First-principles data

crystal  functional  result
gaseous RhF6  ωB97M(2)//PBE0-D3(BJ)  energy of the broken-symmetry doublet relative to the quartet 42.1 kJ/mol
gaseous RuHCl2  ωB97M-V//PBE0-D3(BJ)  quartet → BS doublet spin-state energy ΔE 57.8 kJ/mol